We ran r2SCAN+rVV10 on I4/mmm KAgO(101) on R-3 MgPdF6(01-12) and found that its work of separation is 0.94 J/m², its shortest distance across is 2.31 Å and its interface dipole is -4.62 eV.

When Fm-3m ScS(100) on F-43m TaRuSb(110) is calculated with r2SCAN+rVV10, the shortest distance across is 2.50 Å and the interface dipole is -1.15 eV.

We ran r2SCAN+rVV10 on a TiN(001)/KCl(001) stack (remark: this method failed a lab check: a work of adhesion's change between two substrates) and found that its work of separation is 0.33 J/m², its work of adhesion (at most twice the metal's surface energy) is 0.33 J/m² and its contact angle is 144 degrees.

We ran HSE06 + spin-orbit coupling on ZnTe/CdS0.75Se0.25 on ZnTe(001) and found that its electron barrier from the first layer into the second is -1.274 eV, its hole barrier from the first layer into the second is 1.025 eV, its theoretical first layer's gap is 1.989 eV and its theoretical second layer's gap is 1.740 eV.

When ScAl3(111) on top of MgRh2O4(111) is calculated with r2SCAN+rVV10 (remark: this method failed a lab check: work of separation), the work of separation is 3.29 J/m².

When Pm-3m LaSn3(110) on Imma Zn2SnO4(010) [spinel (110)] is calculated with r2SCAN+rVV10, the shortest distance across is 2.10 Å and the interface dipole is -1.06 eV.

We ran HSE06 on H as an interstitial at the interface of WSi2(110) on Si(001) (1.12×10¹⁴ per cm²) (remark: an idealized interface; the same calculation in r2SCAN failed its lab check) and found that its energy relative to the main interface site (as an interstitial, in the interior of Si) is 2.11 eV, its energy relative to the main interface site (as an interstitial, in the interface) is 0.00 eV and its energy relative to the main interface site (as an interstitial, in the interior of WSi2) is 1.63 eV.

We ran r2SCAN+rVV10 with HSE06 band edges on I4/mmm MoSi2(001) on P41212 SiO2(001) (remark: this method failed a lab check: a barrier's change between two metals on one substrate) and found that its electron barrier is 3.37 eV and its hole barrier is 4.18 eV.